{"compound": "Zn₇AgBa₂", "space_group": "P-4m2", "system": "point defect Au_Zn (site 3 of 5), 1 of 28 replaced", "method": "r2SCAN+D4", "remark": "doubtful: it includes the strain energy of another functional's geometry", "ΔE_sub [eV]": -0.77}